Simulation summary

formula	symmetry	theory	result
Ba4Te3	R-3m	r2SCAN+rVV10, for its lowest face	γ_s 0.35 J m-2; Φ 2.69 eV
KSc9Mg9B30	P31m	r2SCAN+rVV10, for its lowest face	γ_s 0.32 J m-2; Φ 1.39 eV
intermetallic Ni₂Cu₇Be₈Pb	P4/nmm	PBEsol, for its lowest face	γ_s 0.33 J m-2; Φ 4.14 eV
CaY₄Ge₄Te	Pmmn	r2SCAN, for its lowest face	γ_s 0.21 J m-2; Φ 3.59 eV
Na₂SiB₃	R3̄m	r2SCAN+rVV10, for its lowest face	γ_s 0.38 J m-2; ionization potential of the surface 2.74 eV
Ti₉Si₅Te₂	P2₁/c	r2SCAN, for its lowest face	γ_s 0.27 J m-2; Φ 4.05 eV
CsTi₄Ru₁₀Al₄As₂	I4/mmm	r2SCAN, for its lowest face	γ_s 0.30 J m-2
Ba₄N₂I	R3̄m	r2SCAN+rVV10, for its lowest face	γ_s 0.31 J m-2; Φ 1.95 eV